| Crystal | Space group | System | Method | Remark | CBM depth below vacuum [eV] | observed |
|---|---|---|---|---|---|---|
| tetragonal ordered Ga₀.₄Al₀.₆As | #119 | (100) surface plane, 8.1 Å thick film | GGA-PBE | - | 4.07 | - |
| orthorhombic ordered Hf₀.₅Zr₀.₅O₂ | #59 | (100) surface plane, 7.1 Å thick film | PBE0@PBE | - | 1.24 | - |
| Cs2SnI6 | Fm-3m | (111) surface, 13.9 Å film | PBE0@PBE | - | 4.87 | - |
| tetragonal NaLaO₂ (sodium lanthanum oxide) | #141 | (110) surface plane, 10.2 Å thick film | PBE+rVV10L | - | 1.79 | - |
| orthorhombic Al2 N3 Y1 | #36 | (110) surface plane, 15.0 Å thick film | LAK | - | 1.58 | - |
| In5P4As | Imm2 | (100) surface, 8.5 Å film | GGA-PBE | - | 4.04 | - |
| Cd5S3SeTe | R3m | (11-20) surface, 8.5 Å film | PBE+D3(BJ) | - | 4.16 | - |
| rhombohedral Br1 Cu1 H1 Li1 | #160 | (112̄0) surface plane, 3.8 Å thick film | GGA-PBE | - | 2.34 | - |
| monoclinic Bi3 Sb1 Te6 | #8 | 2D slab, 1-layer slab | LDA | - | 4.54 | - |
| arsenopyrite (iron sulfarsenide) | - | (010) surface plane, 11.2 Å thick film | r²SCAN | doubtful | 4.70 | - |
| ε-gallium(II) selenide | - | 2D slab, number of layers: 4 | rev-vdW-DF2 | - | 4.36 | GaSe (phase not stated): electron affinity = 3.35 eV |
| calcium acetylide-I | #139 | (110) surface plane, 8.1 Å thick film | HSE06@PBE | - | 2.90 | - |
| monoclinic Bi1 Sb3 Te6 | #8 | 2D slab, number of layers: 2 | PBE+D4 | doubtful | 3.57 | - |
| orthorhombic As2 Ga3 P1 | #44 | (100) surface plane, 8.0 Å thick film | GGA-PBE | - | 3.94 | - |
| trigonal Cd1 Mg1 S1 Te1 | #156 | (112̄0) surface plane, 6.5 Å thick film | GGA-PBEsol | - | 3.76 | - |
| Mo4Se3STe4 | - | sheet | HSE06 | doubtful | 3.38 | - |